First-principles data

GeSn11 in P31m, +3% shear strain between [0001] and [1-100] by DFT-r2SCAN => density of states within about 0.4 eV of the Fermi level 0.060 states/eV per atom, energy relative to the unstrained cell 2.049 meV/atom, shear stress 0.638 GPa